Calculated properties

1. complex formation in water (C$_{3}$H$_{6}$O$_{3}$ + [Hf(OH)$_{6}$]²⁻ → [Hf(C$_{3}$H$_{4}$O$_{3}$)(OH)$_{4}$]²⁻ + 2 H$_{2}$O), ligand, in any protonation state: L-lactate: DLPNO-CCSD(T)/CBS//B3LYP-D4 plus ωB97M-V/SMD solvation with no outer waters (remark: not checked against measurements, and ωB97M-V/SMD's mean absolute error on binding constants is 9.3 log units) log10(K$_{eq}$) at T = 25 °C 14.9
2. HZO (Pc, monoclinic), Sb$_{\mathrm{Hf}}$ defect, total magnetic moment 0 μB for q = +1 and 1 μB for q = 0: r2SCAN meta-GGA (remark: one charge is never the lowest (negative U); the host also self-traps holes; such barriers missed their lab check, and real ones can be far lower) ΔE$_{b}$ for hole capture, q = 0 (classical, from potential energy curves along the configuration coordinate) 0.57 eV, Marcus hole-capture barrier, q = 0 0.40 eV